DFT results

Task: estimate the LDA result for RbAlO2 (No. 227).
Answer: 1/α at 30.4 nm (TDDFT) 26.3 nm, 1/α at 58.4 nm (TDDFT) 6.3 nm, R(30.4 nm) from TDDFT 0.91 % and R(58.4 nm) from TDDFT 15.2 %

Q: What does LDA give for U2Hf (No. 191)?
A: The 1/α at 30.4 nm (TDDFT) is 8.8 nm, the 1/α at 58.4 nm (TDDFT) is 8.2 nm, the R(30.4 nm) from TDDFT is 3.42 % and the R(58.4 nm) from TDDFT is 10.0 %.

Q: What does LDA give for RaBe2Cl6 (No. 2)?
A: The 1/α at 30.4 nm (TDDFT) is 182.7 nm, the 1/α at 58.4 nm (TDDFT) is 8.5 nm, the R(30.4 nm) from TDDFT is 0.40 %, the R(58.4 nm) from TDDFT is 15.5 % and the 1/e absorption depth at 30.4 nm normalised to that at 58.4 nm is 21.5.

Q: What does LDA give for cotunnite-type SrCl2?
A: The 1/α at 30.4 nm (TDDFT) is 45.3 nm, the 1/α at 58.4 nm (TDDFT) is 10.9 nm, the R(30.4 nm) from TDDFT is 0.83 %, the R(58.4 nm) from TDDFT is 5.3 % and the 1/e absorption depth at 30.4 nm normalised to that at 58.4 nm is 4.1.

Q: What does r²SCAN give for Ir3PtBe4 (No. 229)?
A: The 1/α at 30.4 nm (TDDFT) is 20.4 nm, the 1/α at 58.4 nm (TDDFT) is 5.5 nm, the R(30.4 nm) from TDDFT is 1.36 % and the R(58.4 nm) from TDDFT is 31.5 %.

Q: What does r²SCAN give for OsRh (No. 187)?
A: The 1/α at 30.4 nm (TDDFT) is 16.1 nm, the 1/α at 58.4 nm (TDDFT) is 3.5 nm, the R(30.4 nm) from TDDFT is 1.76 % and the R(58.4 nm) from TDDFT is 33.0 %.

Task: estimate the LDA result for chalcopyrite MgSiP2 (I-42d).
Answer: 1/α at 30.4 nm (TDDFT) 286.3 nm, 1/α at 58.4 nm (TDDFT) 44.3 nm, R(30.4 nm) from TDDFT 0.11 %, R(58.4 nm) from TDDFT 4.6 % and 1/e absorption depth at 30.4 nm normalised to that at 58.4 nm 6.5

Task: estimate the r²SCAN result for Ba3GeO (No. 167).
Answer: 1/α at 30.4 nm (TDDFT) 56.3 nm, 1/α at 58.4 nm (TDDFT) 10.2 nm, R(30.4 nm) from TDDFT 0.59 % and R(58.4 nm) from TDDFT 5.1 %

Task: estimate the LDA result for Re3AlSi3B2 (No. 38).
Answer: 1/α at 30.4 nm (TDDFT) 64.3 nm, 1/α at 58.4 nm (TDDFT) 8.9 nm, R(30.4 nm) from TDDFT 0.44 % and R(58.4 nm) from TDDFT 40.0 %

Task: estimate the r²SCAN result for Li2MgSiS4 (No. 33).
Answer: 1/α at 30.4 nm (TDDFT) 458.3 nm, 1/α at 58.4 nm (TDDFT) 26.3 nm, R(30.4 nm) from TDDFT 0.13 %, R(58.4 nm) from TDDFT 5.8 % and 1/e absorption depth at 30.4 nm normalised to that at 58.4 nm 17.4

Task: estimate the LDA result for Li3P (No. 225).
Answer: 1/α at 30.4 nm (TDDFT) 693.6 nm, 1/α at 58.4 nm (TDDFT) 66.3 nm, R(30.4 nm) from TDDFT 0.04 %, R(58.4 nm) from TDDFT 2.7 % and 1/e absorption depth at 30.4 nm normalised to that at 58.4 nm 10.5

Q: What does LDA give for Ba2NpS6 (No. 119)?
A: The 1/α at 30.4 nm (TDDFT) is 53.1 nm, the 1/α at 58.4 nm (TDDFT) is 9.2 nm, the R(30.4 nm) from TDDFT is 0.57 %, the R(58.4 nm) from TDDFT is 12.5 % and the 1/e absorption depth at 30.4 nm normalised to that at 58.4 nm is 5.8.